First-principles data

CsTiP2S8 (space group Cc) / r2SCAN+rVV10 / nearest neighbours (P–S) 1.95 Å / nearest neighbours (S–S) 2.03 Å / nearest neighbours (Ti–S) 2.41 Å / nearest neighbours (Cs–S) 3.60 Å
ZrPu2K2Se6 (space group C2/m, No. 12) / r2SCAN+rVV10 / mean Bader charge (K) 0.81 e / mean Bader charge (Pu) 1.73 e / mean Bader charge (Zr) 2.07 e / mean Bader charge (Se) -1.19 e
V2SbP3O12 (space group C2/c, No. 15) / r2SCAN+U shifted to the HSE06 gap / refractive index at long wavelengths 1.83 / electronic permittivity 3.36 / refractive index at 589 nm 1.87 / birefringence at long wavelengths 0.116 / birefringence at 589 nm 0.125 / Abbe number 26
Rh2Se3 (space group Pbcn, No. 60) / r²SCAN / states at the Fermi level 0.065 per eV per atom
Fe2DySiC (space group Cmcm, No. 63) / r²SCAN / mean Bader charge (Dy) 1.72 e / mean Bader charge (Fe) 0.15 e / mean Bader charge (Si) -0.56 e / mean Bader charge (C) -1.46 e
VScF6 (space group Fm-3m, No. 225) / r2SCAN+U / volume 15 Å³/atom
Mg10TiSnO20B4 (space group C2/m, No. 12) / HSE / computed band gap 5.2 eV
GaRuCo2C (space group P4/mmm, No. 123) / r²SCAN / mean Bader charge (Co) 0.33 e / mean Bader charge (Ru) -0.02 e / mean Bader charge (Ga) 0.46 e / mean Bader charge (C) -1.10 e
Os2SrLi2O7 (space group I4/mmm, No. 139) / r²SCAN / electron density of states mass 4.5 m_e / effective density of conduction states at 300 K 2.4e+20 per cm³ / distance to the next conduction band of its spin 0.00 eV / hole mass 1.5 m_e / hole density of states mass 4.6 m_e / effective density of valence states at 300 K 2.5e+20 per cm³
Ag8Au3 (space group C2/m) / r²SCAN / states at Fermi level with spin-orbit coupling 0.27 per eV per atom
Ag4AsSe5 (space group I4, No. 79) / r²SCAN / unscreened plasma energy of free electrons 3.93 eV / least unscreened plasma energy over polarisations 3.52 eV / lowest plasmon 16.24 eV / sunlight absorbed by an opaque piece 43 % / daylight through a 10 nm film 45 % / width of hyperbolic range 0.00 eV
MgTe (space group I4/m, No. 87) / r2SCAN+rVV10 / electron density of states mass 0.25 m_e / effective density of conduction states at 300 K 3.2e+18 per cm³ / distance to the next conduction band 0.80 eV / hole mass 0.87 m_e / hole density of states mass 1.4 m_e / effective density of valence states at 300 K 4.3e+19 per cm³
Fe2OF3 (space group Pmn2_1, No. 31) / r2SCAN+U / largest spin moment within a sphere 3.85 μB / best other order less best altermagnet -4.9 meV per magnetic atom
PuK4O4 (space group P-1, No. 2) / r2SCAN+rVV10 / mean Bader charge (K) 0.73 e / mean Bader charge (Pu) 2.46 e / mean Bader charge (O) -1.24 e
SnAl2Ru3 (space group P4/mmm, No. 123), 99Ru Mössbauer parameters / r²SCAN / mean isomer shift against Ru metal -0.53 mm/s
PtSc3N (space group Pnma, No. 62) / r²SCAN / formation energy -1.5 eV/atom